[r2SCAN meta-GGA] VMn₅Al₄ (P4/mmm, tetragonal): rigidity modulus = 63.7 GPa, Young's modulus = 155 GPa, Poisson ratio = 0.22, theoretical density = 5.14 g/cm³, bulk modulus B = 91.0 GPa, universal anisotropy index (5G_V/G_R + K_V/K_R − 6) = 3.3
[r2SCAN meta-GGA] Rb₂ZnF₆ (Fm-3m, cubic): rigidity modulus = 9.6 GPa, Young's modulus = 24.9 GPa, Poisson ratio = 0.30, theoretical density = 3.83 g/cm³, bulk modulus B = 20.8 GPa, universal anisotropy index (5G_V/G_R + K_V/K_R − 6) = 0.00
[r2SCAN meta-GGA] LuMnSi (Pnma, orthorhombic): rigidity modulus = 67.3 GPa, Young's modulus = 162 GPa, Poisson ratio = 0.21, theoretical density = 8.00 g/cm³, bulk modulus B = 91.1 GPa, universal anisotropy index (5G_V/G_R + K_V/K_R − 6) = 0.41
[r2SCAN meta-GGA] ScHfCu₂Sn₂ (P3m1, trigonal): rigidity modulus = 64.4 GPa, Young's modulus = 160 GPa, Poisson ratio = 0.24, theoretical density = 8.70 g/cm³, bulk modulus B = 101 GPa, universal anisotropy index (5G_V/G_R + K_V/K_R − 6) = 0.17
[r²SCAN+rVV10] C₁₈H₃₂Cl₂N₂O₄ (P-1, triclinic): rigidity modulus = 5.1 GPa, Young's modulus = 13.6 GPa, Poisson ratio = 0.33, theoretical density = 1.39 g/cm³, bulk modulus B = 12.9 GPa, universal anisotropy index (5G_V/G_R + K_V/K_R − 6) = 3.2
[r2SCAN meta-GGA] Ni₈Ir₂Zn (C2/m, monoclinic): rigidity modulus = 102 GPa, Young's modulus = 266 GPa, Poisson ratio = 0.30, theoretical density = 12.1 g/cm³, bulk modulus B = 225 GPa, universal anisotropy index (5G_V/G_R + K_V/K_R − 6) = 0.85
[r2SCAN meta-GGA] orthorhombic Cu₂ZnSiS₄: rigidity modulus = 38.5 GPa, Young's modulus = 101 GPa, Poisson ratio = 0.31, theoretical density = 4.04 g/cm³, bulk modulus B = 86.5 GPa, universal anisotropy index (5G_V/G_R + K_V/K_R − 6) = 0.25; vs experimental value: density 3.964 g/cm³ (orthorhombic, calculated from X-ray cell)
[r2SCAN meta-GGA] Zr₇Sn (Fm-3m, cubic): rigidity modulus = 37.0 GPa, Young's modulus = 98.5 GPa, Poisson ratio = 0.33, theoretical density = 6.90 g/cm³, bulk modulus B = 97.4 GPa, universal anisotropy index (5G_V/G_R + K_V/K_R − 6) = 2.3
[r2SCAN meta-GGA] Cu₆GeSi (P4/mmm, tetragonal): rigidity modulus = 57.4 GPa, Young's modulus = 153 GPa, Poisson ratio = 0.33, theoretical density = 8.33 g/cm³, bulk modulus B = 152 GPa, universal anisotropy index (5G_V/G_R + K_V/K_R − 6) = 0.33
[r2SCAN meta-GGA] Hf₃Pd₄Bi₂Sb₂ (I-42m, tetragonal): rigidity modulus = 42.5 GPa, Young's modulus = 113 GPa, Poisson ratio = 0.33, theoretical density = 10.5 g/cm³, bulk modulus B = 109 GPa, universal anisotropy index (5G_V/G_R + K_V/K_R − 6) = 0.22
[r2SCAN meta-GGA] YPt₅Al₂ (I4/mmm, tetragonal): rigidity modulus = 74.1 GPa, Young's modulus = 197 GPa, Poisson ratio = 0.33, theoretical density = 14.7 g/cm³, bulk modulus B = 190 GPa, universal anisotropy index (5G_V/G_R + K_V/K_R − 6) = 0.17
[r²SCAN+rVV10] BaAg₂SnTeSe₃ (P1, triclinic): rigidity modulus = 13.5 GPa, Young's modulus = 35.5 GPa, Poisson ratio = 0.32, theoretical density = 5.96 g/cm³, bulk modulus B = 29.7 GPa, universal anisotropy index (5G_V/G_R + K_V/K_R − 6) = 0.85
[r2SCAN meta-GGA] CaLaPdAg (F-43m, cubic): rigidity modulus = 20.5 GPa, Young's modulus = 55.1 GPa, Poisson ratio = 0.35, theoretical density = 6.61 g/cm³, bulk modulus B = 59.4 GPa, universal anisotropy index (5G_V/G_R + K_V/K_R − 6) = 0.01
[r2SCAN meta-GGA] Sr4Zn2GaSi5 (P-6m2): rigidity modulus = 38.2 GPa, Young's modulus = 93.2 GPa, Poisson ratio = 0.22, theoretical density = 4.04 g/cm³, bulk modulus B = 54.4 GPa, universal anisotropy index (5G_V/G_R + K_V/K_R − 6) = 0.12
[r²SCAN+U] NiFeNbO4F2 (Pm): rigidity modulus = 71.0 GPa, Young's modulus = 186 GPa, Poisson ratio = 0.31, theoretical density = 5.09 g/cm³, bulk modulus B = 158 GPa, universal anisotropy index (5G_V/G_R + K_V/K_R − 6) = 1.4
[r2SCAN meta-GGA] Y4In2O (P21/m): rigidity modulus = 29.5 GPa, Young's modulus = 75.7 GPa, Poisson ratio = 0.28, theoretical density = 5.39 g/cm³, bulk modulus B = 57.2 GPa, universal anisotropy index (5G_V/G_R + K_V/K_R − 6) = 1.7